Computed values

Cs3NaMoWO8 (space group P3m1), -1% biaxial strain in the (0001) plane by vdW-DF3-opt1 => E(ε) − E(0) 1.276 meV atom⁻¹, mean in-plane normal stress in the tension-positive convention -0.740 GPa
tetragonal Rb2CdF2Cl2 (space group I4/mmm, no. 139) by B3LYP+SOC => V/N 25.3 Å3/atom